{"formula": "CaPb3Se4", "sg": "Cmmm", "xc": "r²SCAN+rVV10", "density [g/cm³]": 7.17, "energy above competing phases [meV/atom]": 15, "cohesive energy [eV/atom]": 3.86}
{"formula": "tetragonal Y₅SiTe₄", "sg": "I4/m", "xc": "r²SCAN+rVV10", "density [g/cm³]": 5.78, "energy above competing phases [meV/atom]": 17, "cohesive energy [eV/atom]": 5.16, "states at Fermi level [per eV per atom]": 0.48}
{"formula": "monoclinic PtRu₁₁O₄₈", "sg": "C2", "xc": "r²SCAN+rVV10", "density [g/cm³]": 4.00, "energy above competing phases [meV/atom]": 160, "cohesive energy [eV/atom]": 4.19}
{"formula": "Al4As3N", "sg": "P-43m", "xc": "r2SCAN", "density [g/cm³]": 3.80, "energy above competing phases [meV/atom]": 253, "cohesive energy [eV/atom]": 4.09}
{"formula": "CaOsO3", "sg": "Pnma", "xc": "r2SCAN", "density [g/cm³]": 8.05, "energy above competing phases [meV/atom]": 86, "cohesive energy [eV/atom]": 5.71, "states at Fermi level [per eV per atom]": 0.30}
{"formula": "hexagonal ZrTi₂N", "sg": "P6₃/mmc", "xc": "r2SCAN", "density [g/cm³]": 5.56, "energy above competing phases [meV/atom]": 113, "cohesive energy [eV/atom]": 5.96, "states at Fermi level [per eV per atom]": 1.06}
{"formula": "Nb", "xc": "PBEsol", "density [g/cm³]": 8.82, "energy above competing phases [meV/atom]": 0, "states at Fermi level [per eV per atom]": 1.44, "experimental value": "density 8.55 g/cm³ (annealed sheet)"}
{"formula": "tetragonal ThCo₂Ge₂", "sg": "I4/mmm", "xc": "r2SCAN", "density [g/cm³]": 9.84, "energy above competing phases [meV/atom]": -56, "cohesive energy [eV/atom]": 5.18, "states at Fermi level [per eV per atom]": 0.51}
{"formula": "monoclinic Cu₂CdSiTeSe₃", "sg": "Cm", "xc": "r²SCAN+rVV10", "density [g/cm³]": 5.61, "energy above competing phases [meV/atom]": 18, "cohesive energy [eV/atom]": 3.51}
{"formula": "orthorhombic Na₅YO₄", "sg": "Pbca", "xc": "r²SCAN+rVV10", "density [g/cm³]": 2.86, "energy above competing phases [meV/atom]": 72, "cohesive energy [eV/atom]": 4.14}
{"formula": "triclinic Ag₄Hg₃Sn₂Se₉", "sg": "P1", "xc": "r²SCAN+rVV10", "density [g/cm³]": 6.63, "energy above competing phases [meV/atom]": 18, "cohesive energy [eV/atom]": 2.82}
{"formula": "monoclinic Ag₂ZnGeTe₃S", "sg": "Cm", "xc": "r²SCAN+rVV10", "density [g/cm³]": 5.80, "energy above competing phases [meV/atom]": 86, "cohesive energy [eV/atom]": 3.04}
{"formula": "rhombohedral Sm₃TmO₆", "sg": "R3̄", "xc": "HSE06", "density [g/cm³]": 7.58, "energy above competing phases [meV/atom]": -2}
{"formula": "tetragonal CuAu₈", "sg": "I4/mmm", "xc": "r2SCAN", "density [g/cm³]": 17.86, "energy above competing phases [meV/atom]": 7, "cohesive energy [eV/atom]": 3.45, "states at Fermi level [per eV per atom]": 0.27}
{"formula": "CuAl5", "sg": "P4/mmm", "xc": "r2SCAN", "density [g/cm³]": 3.65, "energy above competing phases [meV/atom]": 50, "cohesive energy [eV/atom]": 3.70, "states at Fermi level [per eV per atom]": 0.35}
{"formula": "monoclinic AgGeSiP₃", "sg": "Cm", "xc": "r2SCAN", "density [g/cm³]": 4.15, "energy above competing phases [meV/atom]": 22, "cohesive energy [eV/atom]": 3.68, "states at Fermi level [per eV per atom]": 0.04}
{"formula": "rhombohedral YRh₃₆Sn₂₃", "sg": "R3", "xc": "r2SCAN", "density [g/cm³]": 10.08, "cohesive energy [eV/atom]": 4.94, "states at Fermi level [per eV per atom]": 0.308}
{"formula": "tetragonal Ba₃Nb₂O₇", "sg": "I4/mmm", "xc": "HSE06", "density [g/cm³]": 6.57, "energy above competing phases [meV/atom]": 33}
{"formula": "orthorhombic In₂(TeO₃)₃", "sg": "Pnma", "xc": "r2SCAN", "density [g/cm³]": 6.13, "energy above competing phases [meV/atom]": -29, "cohesive energy [eV/atom]": 4.04}
{"formula": "orthorhombic BaMg₇Cd₂₄Te₃₂", "sg": "Fmm2", "xc": "HSEsol", "density [g/cm³]": 5.36, "energy above competing phases [meV/atom]": 23}
{"formula": "orthorhombic MgW₂O₆", "sg": "Pmn2₁", "xc": "r²SCAN+U", "density [g/cm³]": 7.78, "energy above competing phases [meV/atom]": 133}
{"formula": "cubic Cu₂HfSn", "sg": "Fm3̄m", "xc": "r2SCAN", "density [g/cm³]": 10.92, "energy above competing phases [meV/atom]": 145, "cohesive energy [eV/atom]": 4.44, "states at Fermi level [per eV per atom]": 0.35}
{"formula": "Heusler YbAu₂In", "xc": "PBEsol", "density [g/cm³]": 13.93, "energy above competing phases [meV/atom]": 2, "states at Fermi level [per eV per atom]": 0.74}
{"formula": "orthorhombic Pb₂Pa₂O₇", "sg": "Cmmm", "xc": "r2SCAN", "density [g/cm³]": 9.64, "energy above competing phases [meV/atom]": 25, "cohesive energy [eV/atom]": 6.39}
{"formula": "MnPS3", "sg": "C2/m", "xc": "r²SCAN+rVV10", "density [g/cm³]": 2.96, "energy above competing phases [meV/atom]": -86, "cohesive energy [eV/atom]": 3.92}
{"formula": "tetragonal ZrTi₃Ge₂", "sg": "I4mm", "xc": "r2SCAN", "density [g/cm³]": 6.06, "energy above competing phases [meV/atom]": 34, "cohesive energy [eV/atom]": 5.30, "states at Fermi level [per eV per atom]": 0.55}
{"formula": "antiperovskite Li₃OBr", "sg": "Pm3̄m", "xc": "r²SCAN+rVV10", "density [g/cm³]": 3.18, "energy above competing phases [meV/atom]": 34, "cohesive energy [eV/atom]": 3.70}
{"formula": "cubic Mn₃Co₂", "sg": "P4₁32", "xc": "r2SCAN", "density [g/cm³]": 7.25, "energy above competing phases [meV/atom]": 178, "cohesive energy [eV/atom]": 3.86, "states at Fermi level [per eV per atom]": 0.56}
{"formula": "CdGeO₃ ilmenite", "xc": "r2SCAN", "density [g/cm³]": 6.82, "energy above competing phases [meV/atom]": 9, "cohesive energy [eV/atom]": 4.30, "experimental value": "CdGeO3 (diopside type, C2/c): density 5.7 g/cm³ (direct density measurement)"}
{"formula": "Cu2TeCl2", "sg": "P-1", "xc": "r²SCAN+rVV10", "density [g/cm³]": 5.09, "energy above competing phases [meV/atom]": 21, "cohesive energy [eV/atom]": 3.19}
{"formula": "monoclinic La₂CuTe₄", "sg": "P2₁", "xc": "r²SCAN+rVV10", "density [g/cm³]": 6.62, "energy above competing phases [meV/atom]": 33, "cohesive energy [eV/atom]": 4.58, "states at Fermi level [per eV per atom]": 0.07, "experimental value": "Cu0.5LaTe2 (alloy, orthorhombic, Pbcm): density 6.84 g/cm³ (X-ray density)"}
{"formula": "triclinic Pd₄Ag₇Au", "sg": "P1", "xc": "r²SCAN+rVV10", "density [g/cm³]": 11.85, "energy above competing phases [meV/atom]": -2, "cohesive energy [eV/atom]": 3.74, "states at Fermi level [per eV per atom]": 0.26}